Calculations on a complex of a Si-on-Hf substitution and a missing O atom in ferroelectric orthorhombic HfO2 (net charge -3, electron spin 1/2, host O site with 3 bonds to Hf averaging 2.10 Å, symmetry close to C1) with r2SCAN on HSE06 geometries (remark: the electron may be partly the host's own) yield a net unpaired spin on all hafnium atoms combined of 0.48 electrons, a net unpaired spin on all oxygen atoms combined of 0.25 electrons and a net unpaired spin on all silicon atoms combined of 0.27 electrons.